Compound; System; Functional; Remark; Transition level above valence band of amorphous InGaZnO4 (+1/0) [eV]
N_O+F near the a-SiO₂/a-InGaZnO₄ interface (model 2); 1.5 Å into the amorphous InGaZnO4 from interface 1; hybrid DFT (HSE06); "one site in one model; a metastable level; includes a wider rearrangement of the stack; this method missed its lab check"; 1.27